Computed values

Si2H6 surface species on NiSi(010) with Ni and Si in the outermost layer (axis lengths b < a < c) by detailed balance with unit sticking on r²SCAN+rVV10//rev-vdW-DF2 (remark: the same calculation in rev-vdW-DF2 missed its lab check on binding energies) -> common logarithm of the desorption rate coefficient k_des in s⁻¹ at 200 °C 4.8, common logarithm of the desorption rate coefficient k_des in s⁻¹ at 300 °C 6.8, common logarithm of the desorption rate coefficient k_des in s⁻¹ at 400 °C 8.2
SiBr2 adspecies on the Si termination of tetragonal MoSi2(112) by detailed balance with unit sticking on RPBE//rev-vdW-DF2 (remark: the same calculation in rev-vdW-DF2 missed its lab check on binding energies) -> common logarithm of the desorption rate coefficient k_des in s⁻¹ at 200 °C 3.1, common logarithm of the desorption rate coefficient k_des in s⁻¹ at 300 °C 5.5, common logarithm of the desorption rate coefficient k_des in s⁻¹ at 400 °C 7.2
SiF4(ads) on CoSi2(111) with Si termination by detailed balance with unit sticking on r²SCAN+rVV10//rev-vdW-DF2 (remark: the same calculation in rev-vdW-DF2 missed its lab check on binding energies) -> common logarithm of the desorption rate coefficient k_des in s⁻¹ at 200 °C 12.7, common logarithm of the desorption rate coefficient k_des in s⁻¹ at 300 °C 13.0, common logarithm of the desorption rate coefficient k_des in s⁻¹ at 400 °C 13.1
PhEt adsorbed on Mo(111), PhEt: ethylbenzene by detailed balance with unit sticking on optB88-vdW//rev-vdW-DF2 (remark: the same calculation in rev-vdW-DF2 missed its lab check on binding energies) -> common logarithm of the desorption rate coefficient k_des in s⁻¹ at 200 °C -2.3, common logarithm of the desorption rate coefficient k_des in s⁻¹ at 300 °C 1.3, common logarithm of the desorption rate coefficient k_des in s⁻¹ at 400 °C 3.8
SiI2(ads) on NbSi2(10-12) with Si termination by detailed balance with unit sticking on optB88-vdW//rev-vdW-DF2 (remark: the same calculation in rev-vdW-DF2 missed its lab check on binding energies; the surface itself rearranges; some starts fell apart, so it may be short-lived) -> common logarithm of the desorption rate coefficient k_des in s⁻¹ at 200 °C -6.3, common logarithm of the desorption rate coefficient k_des in s⁻¹ at 300 °C -2.2, common logarithm of the desorption rate coefficient k_des in s⁻¹ at 400 °C 0.6
TaF5(ads) on TaSi2(10-12) with Si termination by detailed balance with unit sticking on optB88-vdW//rev-vdW-DF2 (remark: the same calculation in rev-vdW-DF2 missed its lab check on binding energies) -> common logarithm of the desorption rate coefficient k_des in s⁻¹ at 200 °C 7.7, common logarithm of the desorption rate coefficient k_des in s⁻¹ at 300 °C 9.1, common logarithm of the desorption rate coefficient k_des in s⁻¹ at 400 °C 10.1
SiCl3N(CH3)2(ads) on Mo3Si(110) with Si termination by detailed balance with unit sticking on rev-vdW-DF2 (remark: this method missed its lab check on binding energies; an adsorbed state has a lower form, perhaps behind a barrier) -> common logarithm of the desorption rate coefficient k_des in s⁻¹ at 200 °C 9.7, common logarithm of the desorption rate coefficient k_des in s⁻¹ at 300 °C 11.0, common logarithm of the desorption rate coefficient k_des in s⁻¹ at 400 °C 11.9
surface-bound CO on silicon-terminated C54-TiSi2(111) by detailed balance with unit sticking on rev-vdW-DF2 (remark: this method missed its lab check on binding energies) -> common logarithm of the desorption rate coefficient k_des in s⁻¹ at 200 °C 2.3, common logarithm of the desorption rate coefficient k_des in s⁻¹ at 300 °C 4.6, common logarithm of the desorption rate coefficient k_des in s⁻¹ at 400 °C 6.2